Within HSE06, a Sb dopant on a Zn site in B4 OZn (q = +3) is found to have an interatomic separation r(Sb-O) for the 4 O atoms closest to Sb of 1.89 Å and a longitudinal force constant Φ_L(Sb–O) for the 4 O atoms nearest to Sb of 23.4 eV/Å².